Na3TeF in Pm-3m ((001) plane strained biaxially by +1.5%) was studied in LDA, where its harmonic mean of the directional hole effective masses equals 0.724 m_e, its E(ε) − E(0) equals 2.180 meV atom⁻¹ and its half-trace of the in-plane stress tensor (compression negative) equals 1.172 GPa. Within PBEsol, Pt3In in I4/mmm is found to have a bulk modulus B0 of 223 GPa. Within r2SCAN, YScO4 (yttrium scandium oxide) in Cm (biaxially strained by +1% in the (001) plane, cell otherwise fixed) (remark: doubtful) is found to have a CBM effective mass of 4.20 m_e. Within r2SCAN, ordered Hf0.5Zr0.5O2 in I4_1/a is found to have a calculated lowest direct band-gap energy E_dir of 4.904 eV. Within r2SCAN, Sr2UP2O10 in C2/m is found to have a heat of formation of -3.1 eV per atom. Experiment gives unstrained Si (Fd-3m) a hole mass of 0.54 m_e. hexagonal diamond Si in P63/mmc (+2.25% shear strain between [11-20] and [0001]) was studied in vdW-DF3-opt1, where its harmonic mean of the directional hole effective masses equals 0.266 m_e, its E(ε) − E(0) equals 1.516 meV atom⁻¹ and its τ_shear equals 1.070 GPa. Within PBEsol+DMFT, BaMoAsO6 in P-31c is found to have a max. long-lived d moment (PM state) of 0.775 μ_B and a maximum instantaneous local moment of a d shell of 1.634 μ_B. Within BLYP, caesium iodate in R3m (biaxially strained by -2.4% in the (0001) plane, cell otherwise fixed) (remark: without LO-TO splitting) is found to have a highest Γ-point phonon frequency of 638 cm^-1. intermetallic Ir3AgCu2 in P3m1 ((10-10) plane strained biaxially by -0.5%) was studied in PBEsol, where its V/N equals 14 Å^3/atom. Within PBEsol, Ga4Al2P3As3 in Pm (+3.6% strain along [100], no Poisson relaxation) is found to have a calculated lowest direct band-gap energy E_dir of 0.902 eV. Within HSE06+D3(BJ), C2H3AuClN in P2_1/m (at 1.5 gigapascals) is found to have a lowest zone-centre optic mode frequency (negative when imaginary) of 28.56 cm^-1. Within HSE06, Ca3CrO6 (calcium chromium oxide) in R3 is found to have a calculated lowest direct band-gap energy E_dir of 2.198 eV and a median energy of optical excitations of 4.248 eV. intermetallic Cu7Pb in Fm-3m was studied in r2SCAN, where its bulk modulus B0 equals 128 GPa. Au2PSe in R-3m was studied in HSE06, where its heat of formation equals 0.2 eV per atom. intermetallic V2Cu in Fmmm ((001) plane strained biaxially by +1.6%) was studied in r2SCAN, where its V/N equals 13 Å^3/atom. HfZrMo4O16 in C2/m was studied in PBEsol (remark: doubtful), where its harmonic mean of the directional hole effective masses equals 2.079 m_e. double perovskite strontium aluminum tantalate ((110) plane strained biaxially by +1.5%) was studied in HSE06, where its calculated bandgap energy equals 4.6 eV. La2NiCdO6 (lanthanum nickel cadmium oxide) in R3 (R3-type order, 43% pairs of dissimilar atoms) was studied in PET-MAD-S 1.6+D3(BJ) (machine-learned potential), where its polycrystalline shear modulus in the Voigt-Reuss-Hill approximation equals 40.55 GPa, its Young's modulus E in the Hill approximation equals 111.0 GPa, its highest Gamma-point phonon wavenumber of the calculated cell equals 702.0 cm^-1, its relative energy taking the R-3 atomic ordering with 57% unlike-species pairs as zero equals 96.35 meV atom⁻¹, its Hill-averaged Poisson ratio equals 0.369 and its isotropic aggregate VP equals 5.256 km s⁻¹. Within r2SCANh, CaTiF6 in Fm-3m (+2% biaxial strain in the (001) plane, other dimensions held) is found to have a calculated lowest direct band-gap energy E_dir of 6.422 eV. Within rev-vdW-DF2, PbPt2S3Se3 in Cm is found to have an electronic density of states near the Fermi level (within about 0.2 eV) of 0.119 states/eV per atom. Within r2SCAN, Sb2RuFeO6 in Cm (under uniaxial strain of -1.5% in the [100] direction) is found to have a V/N of 13 Å^3/atom. Within HSE06, intermetallic TiNiAl6 in C2 is found to have an electronic density of states near the Fermi level (within about 0.4 eV) of 0.302 states/eV per atom. intermetallic Mn2FePtPd2 in P4mm (in the Mn2FePtNi2 lattice) was studied in mBEEF, where its magnetic moment equals 2.0 μB/atom. Within PBEsol+SOC, HfPtCuIn in F-43m is found to have a calculated bandgap energy of 0.0 eV. intermetallic CaIr2Ga2 in P4/mbm was studied in r2SCAN, where its V/N equals 16 Å^3/atom. Within r2SCAN-L, intermetallic CoCu in R-3m (at 10 gigapascals) is found to have an electronic density of states near the Fermi level (within about 0.2 eV) of 0.686 states/eV per atom, an average vF of 4.347 10⁵ m/s, a spin polarization near EF of -55.70 % and a maximum site-projected spin moment of 1.635 μ_B. intermetallic TiNb5NiPt in Pmm2 was studied in SevenNet-0 (machine-learned potential), where its heat of formation equals -0.2 eV per atom. boron antimonide in P4_2/mnm was studied in r2SCAN, where its calculated bandgap energy equals 0.8 eV. KDyO2 in R-3m was studied in r2SCAN (remark: doubtful: the average over energy may be far from the value at the Fermi level itself, and can even change the other way), where its electronic density of states near the Fermi level (within about 0.2 eV) equals 1.060 states/eV per atom. intermetallic IrRh3Ni12 in Imm2 was studied in PBEsol, where its magnetic moment equals 0.8 μB/atom. Within MACE-MPA-0 (machine-learned potential), CdBiAsO5 in P-1 ((001) plane strained biaxially by -1.5%) is found to have a V/N of 15 Å^3/atom. Within evGW0@r2SCAN, dipotassium trisulfide in Cmc2_1 (+2.4% strain along [100], no Poisson relaxation) is found to have a calculated bandgap energy of 3.5 eV.